DFT results

hexagonal BiTeF in P63mc, hexagonal, (0001) plane strained biaxially by +2%
functional: SOGGA
orientationally averaged electronic relative permittivity εr,∞: 9.465
isotropically averaged refractive index n(λ → ∞): 3.077

monoclinic VSCl in C2/m, monoclinic
functional: TM
net magnetic moment μ: 0.19 μ_B/atom

hexagonal intermetallic LuCuSn in P63mc, hexagonal
functional: LDA
ΔEf: -0.60 eV/atom

rhombohedral ordered Cd0.4Zn0.6S0.2Se0.8 in R3m, rhombohedral, (11-20) plane strained biaxially by -1.5%
functional: r2SCAN
remark: without LO-TO splitting
highest phonon wavenumber at q = 0 (without LO–TO splitting): 325 1/cm

ZrVCr4 in F-43m
functional: mBEEF
V/N: 13.3 Å³/atom

tetragonal ordered NbHfGe0.5Si0.5 in P4mm, tetragonal
functional: LDA
V/N: 17.1 Å³/atom

rhombohedral ordered Ge0.8Sn0.2 in R3m, rhombohedral
functional: r2SCAN
ΔEf: 0.05 eV/atom

orthorhombic titanium hafnium nitride (Ti2HfN3) in Immm, orthorhombic
functional: HSE06
ΔEf: -1.78 eV/atom

tetragonal intermetallic ScPt2Ga in I-4m2, tetragonal
functional: r2SCAN
ΔEf: -1.01 eV/atom

monoclinic Hg3Zn2MgSe4Te2 in Cm, monoclinic
functional: AM05
V/N: 27.9 Å³/atom

trigonal InSiTe3 in P-31m, trigonal
functional: HSE06+D3
remark: without LO-TO splitting
highest phonon wavenumber at q = 0 (without LO–TO splitting): 500 1/cm

orthorhombic intermetallic VRuRhPt in Pmmm, orthorhombic
functional: LDA
electronic DOS in a window of about ±0.2 eV centered on the Fermi energy: 0.582 states/eV per atom
Fermi-surface average of vF: 4.776 10⁵ m/s

Rb4IrO4 in C2/m
functional: r2SCAN
maximum local spin moment: 1.361 μ_B

La2Ag4ZnIn3 in Amm2
functional: PET-OMAD-S (machine-learned potential)
V/N: 23.0 Å³/atom

FrTl2NbS4 in I-42m
functional: HSE06
calculated lowest direct band-gap energy E_dir: 3.372 eV

trigonal ordered Cs0.5Rb1.5KAs in P3m1, trigonal, uniaxial [0001] strain of +2%
functional: SevenNet-0 (machine-learned potential)
E_strained − E_unstrained: 0.656 meV per atom
uniaxial tensile stress (negative in compression): 0.229 GPa

tetragonal In3CuAs2S2 in P-4m2, tetragonal
functional: PBEsol
remark: without LO-TO splitting
highest phonon wavenumber at q = 0 (without LO–TO splitting): 293 1/cm

HfNiRhIn in F-43m, on the lattice of HfRuRhIn
functional: SevenNet-0 (machine-learned potential)
remark: without LO-TO splitting
highest phonon wavenumber at q = 0 (without LO–TO splitting): 143 1/cm

trigonal ordered Hf0.75Zr0.25Se2 in P-3m1, trigonal
functional: r2SCAN+rVV10
calculated lowest direct band-gap energy E_dir: 1.388 eV

orthorhombic zirconium germanate (ZrGeO4) in Cmmm, orthorhombic
functional: PBEsol
transverse sound velocity vt of the polycrystalline aggregate: 4.396 km/s
Debye characteristic temperature from elastic data: 654.2 K

CoGe2 in Fm-3m
functional: r2SCAN
electronic DOS in a window of about ±0.2 eV centered on the Fermi energy: 0.437 states/eV per atom
Fermi-surface average of vF: 6.250 10⁵ m/s
ħω_p (directional average): 5.718 eV
mean ρ0 × λ over crystal directions: 10.09 10⁻¹⁶ Ω m²
total energy with respect to the I4/mcm structure: -68.02 meV per atom

rhombohedral lead germanide (PbGe9) in R3m, rhombohedral
functional: LAK
remark: doubtful: it includes the strain energy of another functional's geometry
ΔEf: 0.11 eV/atom

PdAu2Sn4 in R-3m
functional: HSE06
electronic DOS in a window of about ±0.2 eV centered on the Fermi energy: 0.365 states/eV per atom

triclinic LuK3BrCl5 in P1, triclinic
functional: r2SCAN
crystal density: 2.806 g/cm3
⟨dNN⟩: 2.758 Å
lattice parameter a: 7.411 Å
lattice parameter b: 7.587 Å
c-axis length: 7.798 Å
mean distance between the K site and its first-shell neighbors: 3.250 Å